Computed values

Task: estimate the DFT-r2SCAN result for a pair made of O incorporated on the As sublattice and H at an interstitial site (O(As)–H(i)) in zinc blende AlAs (charge 0, Cs symmetry, local vibrational mode: the 8th highest of 10 found about its light atoms, in a phonon gap) (remark: its lab check passed, but had no case like this; further local modes may be missing).
Answer: Δω_harm (¹⁶O → ¹⁸O at the defect O) -2.2 cm^-1

Task: estimate the LAK on r2SCAN geometries result for a Zn atom (bonded to 4 O; 2.96 Å from the defect) at interstitial H (charge -1; as H on metal; nearest metals In at 1.8 Å, Zn at 2.3 Å, Zn at 2.7 Å, Zn at 2.9 Å and Zn at 3.0 Å) in indium zinc oxide (amorphous, 1 In per 1 Zn) (remark: such values missed their lab check; a learned potential made the glass; usually not the lowest form at this charge; includes a lasting rearrangement of the glass).
Answer: zinc-67 quadrupolar coupling C_Q 24.4 MHz

Task: estimate the optB88-vdW//rev-vdW-DF2 result for NbI3 adsorbed on Si-terminated NbSi2(10-12) (remark: the same calculation in rev-vdW-DF2 missed its lab check; the surface itself rearranges).
Answer: adsorption energy E_ads (negative = bound) -4.96 eV and E_form (ref. Nb(s), HI(g), H2(g)) -5.37 eV

Task: estimate the binary-encounter-Bethe (BEB) theory on Hartree-Fock orbitals with an ωB97M-V threshold result for gaseous Ta(OMe)3 (name: trimethoxotantalum) (remark: not checked against measurements; Hartree-Fock's electronic state may differ from DFT's).
Answer: total electron impact ionisation cross-section at 50 eV 17.2 Å², total electron impact ionisation cross-section at 70 eV 18.3 Å², total electron impact ionisation cross-section at 100 eV 18.0 Å², total electron impact ionisation cross-section at 200 eV 14.6 Å², total electron impact ionisation cross-section at 500 eV 8.76 Å² and total electron impact ionisation cross-section at 1000 eV 5.36 Å²